HSE06@PBE gives trigonal MgZnO$_2$(11$\bar{2}$0) (No. 156) (9.8 Å thick film) an electron affinity of 3.37 eV.
r2SCAN+D3(BJ) predicts that a sheet of Janus SnSSe (P3m1) (1 layer) (remark: doubtful) has an electron affinity of 5.08 eV.
RPBE+D3 gives the (100) surface of PbCaO2 (Pmma) (7.4 Å film) an electron affinity of 1.60 eV.
GGA-PBE predicts that the (010) surface of Hg2ZnTe3 (Imm2) (13.8 Å film) has an electron affinity of 4.46 eV.
PW91 gives the (001) surface of rock-salt MgS (Fm-3m) (7.8 Å film) an electron affinity of 2.87 eV.
LDA predicts that a sheet of SnGeS2 (Pmc21) (2 layers) (remark: doubtful) has an electron affinity of 3.32 eV.
PBE+D3(BJ) gives the (100) surface of orthorhombic Bi2Se3 (Pnma) (11.7 Å film) an electron affinity of 4.35 eV.
revPBE gives t-HfO$_2$(100) (8.9 Å thick film) an electron affinity of 1.73 eV. Experimentally, HfO2 (phase not stated) has an electron affinity of 2.5 eV.
GGA-PBE predicts that the (110) surface of thortveitite-type In2Ge2O7 (C2/m) (16.0 Å film) has an electron affinity of 5.88 eV.
PBE+D3(BJ) predicts that a sheet of rhombohedral NiBr$_2$ (No. 166) (3-layer slab) has an electron affinity of 5.26 eV.
r²SCAN gives tetragonal Na$_3$Cl$_2$Br(110) (No. 139) (11.4 Å thick film) an electron affinity of 1.29 eV.
r2SCAN+rVV10 gives a sheet of trigonal MoSSe (No. 164) (2-layer slab) an electron affinity of 4.65 eV.